r²SCAN gives tetragonal Au9RhY5 [No. 107] an elastic shear modulus of 36 GPa and an elastic modulus (E) of 98 GPa.

r²SCAN predicts that α-GeSe [Pnma] has an elastic shear modulus of 16 GPa and an elastic modulus (E) of 39 GPa.

r²SCAN gives KBaTiNbO6 [Pm] an elastic shear modulus of 44 GPa and an elastic modulus (E) of 118 GPa.

r²SCAN gives orthorhombic Al2O5Si [No. 63] an elastic shear modulus of 129 GPa and an elastic modulus (E) of 327 GPa. Experimentally, Al2O5Si (sillimanite, Pnma) has a shear modulus of 95.1 GPa (single crystal, Voigt average of single-crystal stiffnesses, Brillouin scattering) and a Young's modulus of 235.9 GPa.

r2SCAN+rVV10 gives Ba6O5 [P4/mmm] an elastic shear modulus of 31 GPa and an elastic modulus (E) of 80 GPa.

r²SCAN predicts that NaPbMgInSe4 [Imma] has an elastic shear modulus of 30 GPa and an elastic modulus (E) of 77 GPa.

r²SCAN gives FeNiSi4 [I41/amd] an elastic shear modulus of 73 GPa and an elastic modulus (E) of 194 GPa.

r²SCAN gives Li2Ir [P6/mmm] an elastic shear modulus of 40 GPa and an elastic modulus (E) of 104 GPa.

r²SCAN predicts that orthorhombic BaPbSi [No. 31] has an elastic shear modulus of 14 GPa and an elastic modulus (E) of 37 GPa.

r²SCAN predicts that CdGeO3 perovskite has an elastic shear modulus of 111 GPa and an elastic modulus (E) of 283 GPa.

r²SCAN gives orthorhombic O6PbTeTh [No. 19] an elastic shear modulus of 46 GPa and an elastic modulus (E) of 122 GPa.

r2SCAN+rVV10 predicts that trigonal CuTbTe2 [No. 156] has an elastic shear modulus of 27 GPa and an elastic modulus (E) of 70 GPa.

r2SCAN+U predicts that orthorhombic AlMoO4 [No. 65] has an elastic shear modulus of 130 GPa and an elastic modulus (E) of 331 GPa.

r2SCAN+rVV10 gives Ta3Te4 [P63/m] an elastic shear modulus of 44 GPa and an elastic modulus (E) of 110 GPa.

r²SCAN predicts that rhombohedral Ge3Ru4Sn [No. 146] has an elastic shear modulus of 85 GPa and an elastic modulus (E) of 220 GPa.

r²SCAN gives monoclinic AgCu2P6 [No. 14] an elastic shear modulus of 45.7 GPa and an elastic modulus (E) of 116 GPa.

r²SCAN gives rhombohedral IrO3Sr [No. 148] an elastic shear modulus of 34 GPa and an elastic modulus (E) of 94 GPa.

r²SCAN predicts that HfTe2O6 [C2/m] has an elastic shear modulus of 26 GPa and an elastic modulus (E) of 63 GPa.

r2SCAN+rVV10 gives triclinic Ga2In6S7Se [No. 1] an elastic shear modulus of 23 GPa and an elastic modulus (E) of 55 GPa.

r²SCAN predicts that tetragonal BiOSc2 [No. 129] has an elastic shear modulus of 38 GPa and an elastic modulus (E) of 100 GPa.

r²SCAN predicts that wurtzite BeS [No. 186] has an elastic shear modulus of 69 GPa and an elastic modulus (E) of 167 GPa.

r2SCAN+rVV10 gives tetragonal BiLa2O2 [No. 139] an elastic shear modulus of 33 GPa and an elastic modulus (E) of 86 GPa.

r²SCAN gives tetragonal CaKO8ReW [No. 88] an elastic shear modulus of 20 GPa and an elastic modulus (E) of 51 GPa.

r²SCAN gives monoclinic HgSb8Zn3 [No. 4] an elastic shear modulus of 23 GPa and an elastic modulus (E) of 57 GPa.

GGA-PBEsol gives trigonal Ac4Cd3In5 [No. 156] an elastic shear modulus of 33 GPa and an elastic modulus (E) of 82 GPa.

r²SCAN predicts that cubic N4Pr3Y [No. 217] has an elastic shear modulus of 101 GPa and an elastic modulus (E) of 247 GPa.

r²SCAN predicts that NaNiAl4As2 [R-3m] has an elastic shear modulus of 41 GPa and an elastic modulus (E) of 100 GPa.

r²SCAN gives cubic N7Zr8 [No. 225] an elastic shear modulus of 124 GPa and an elastic modulus (E) of 318 GPa.

r2SCAN+rVV10 predicts that tetragonal Nb2SbTi [No. 131] has an elastic shear modulus of 46 GPa and an elastic modulus (E) of 127 GPa.

r²SCAN gives ZrTi [P-6m2] an elastic shear modulus of 42 GPa and an elastic modulus (E) of 111 GPa.

r²SCAN predicts that hexagonal GaNi [No. 191] has an elastic shear modulus of 82 GPa and an elastic modulus (E) of 207 GPa.

r²SCAN predicts that skutterudite CoSb3 has an elastic shear modulus of 66 GPa and an elastic modulus (E) of 160 GPa. Experiment gives CoSb3 (Im-3) a shear modulus of 57 GPa (skutterudite, 298 K, 95% dense) and a Young's modulus of 148 GPa (skutterudite, 298 K, 99% dense).